Calculated properties

## (001) sodium borohydride surface (P42/nmc, No. 137), 11.6 Å film
GGA-PBEsol results
conduction band minimum below the vacuum level: 1.0 eV

## (11-20) HfTaCN surface (R-3m, No. 166), 7.9 Å film
vdW-DF2 results
electronic density of states near the Fermi level (within about 0.2 eV): 0.553 states/eV per atom

## CdHgSe2 (Cm), (010) surface, 10.8 Å film
GGA-PBEsol results
surface energy per unit area: 0.3 J/m2

## YScGa, film with its surfaces parallel to the (100) planes, about 8 Å thick (on the ordered crystal's own axes), with Al for the outermost Ga
SG4 results
electronic density of states near the Fermi level (within about 0.2 eV): 1.490 states/eV per atom

## (001) ytterbium(II) bromide surface (Pbcn, No. 60), 10.8 Å film
TM results
remark: 4f levels left out
calculated energy gap: 4.0 eV

## CsHO (Pnma), (100) surface, 8.8 Å film
r2SCAN+rVV10 results
conduction band minimum below the vacuum level: 0.5 eV

## Ga8P3As2Sb3 (P3m1, No. 156), Ge-on-Ga substitution (GeGa) (next to 1 P and 3 Sb), 1 in 24
r²SCAN results
substitution energy: 1.3 eV

## Pd8As2P (C2/m), (100) surface, 20.2 Å film
HSE results
calculated energy gap: 0.0 eV